- BaPtSb (space group P6̄m2, hexagonal): r2SCAN density 8.42 g cm⁻³, decomposition energy (negative if stable) -65 meV/atom, cohesive energy (E_coh) 4.50 eV per atom, density of states at the Fermi level 0.60 per eV per atom
- HgTeSe₂ (space group P4₂/mmc, tetragonal): rev-vdW-DF2 E_f 0.0 eV per atom
- α-GeS: r2SCAN+D3 E_f -0.3 eV per atom [expt.: formation enthalpy -69 kJ/mol (orthorhombic)]
- ordered Mg₀.₂₅Zn₀.₇₅S (space group P4̄3m, cubic), temperature: 300, grain: 20, mass of: Mg, mass: 65.4: Boltzmann equation in r2SCAN, with Mg's mass set to 65.4 wave-like tunneling fraction of the lattice thermal conductivity at 300 K from the Boltzmann transport equation in r2SCAN with the mass of one element altered 1.08 %, four-phonon contribution to the total scattering rate of heat-carrying phonons at 300 K with one element's mass modified (BTE, r2SCAN) 18.9 %, mean free path Λ50 at which the normalized cumulative κ_lat reaches 0.5 (r²SCAN BTE, one element's mass modified, T = 300 K) 304.8 nm, BTE-calculated LTC along the a axis at 300 K using r2SCAN with one element assigned a different mass 27.90 W/m·K, κl,b (300 K, BTE, r2SCAN, mass substitution on one element) 27.90 W/m·K, r²SCAN Boltzmann transport lattice thermal conductivity κ_lat along c at 300 K with an artificial mass for one element 27.90 W/m·K
- CaAl₂Se₄ (space group Cccm, orthorhombic): r2SCAN optical dielectric constant calculated with r2SCAN 5.38
- Ta2W3Re2 (space group I4/mmm): r2SCAN shear modulus 149 GPa, Young's modulus 385 GPa
- Si₂(CN₂)N₂(011) surface (space group Pba2, orthorhombic): r2SCAN+rVV10 (remark: may be polar) surface energy 1.9 J m-2
- Sc₅Si₆ (space group Cmmm, orthorhombic): r2SCAN density 3.34 g cm⁻³, decomposition energy (negative if stable) 29 meV/atom, cohesive energy (E_coh) 5.14 eV per atom, density of states at the Fermi level 0.37 per eV per atom
- MgSnP₂ (space group I4̄2d, tetragonal): r2SCAN+rVV10 magnetic moment per atom 0.0 μ_B/atom
- ordered Mg₀.₈Zn₀.₂Se (space group P2₁, monoclinic): r2SCAN shear modulus 19 GPa, Young's modulus 51 GPa
- TaCuSi (space group Pnma, orthorhombic): r2SCAN, intrinsic part, bands filled at 300 K SHC for spin along the spin-current direction (r2SCAN) 197 ħ/e S/cm, spin Hall conductivity (r2SCAN) -1318 ħ/e S/cm
- CaBi₂Se₄ (space group R3̄m, rhombohedral): an optimally tuned hybrid (PBE-based) tuned short-range exact-exchange admixture 28.7 %, spread Ω of the Wannier function used in the optimal tuning 3.34 Å²
- Ta₂Co₆C (space group Fm3̄m, cubic): r2SCAN density 12.18 g cm⁻³, decomposition energy (negative if stable) 166 meV/atom, cohesive energy (E_coh) 5.83 eV per atom, density of states at the Fermi level 0.09 per eV per atom
- Sc2TeSe2 (space group Immm), (011) surface: r2SCAN surface energy 0.3 J m-2
- BaAu₁₀Pb (space group I4₁/amd, tetragonal): Meep, on r2SCAN wire-grid polarizer extinction ratio at 365 nm 21.0 dB, transmission of the wire grid at 365 nm 64 %
- SrZnOSe (space group P63mc): strained cells' stresses (r2SCAN+rVV10) longitudinal elastic constant supplied to AMSET 108 GPa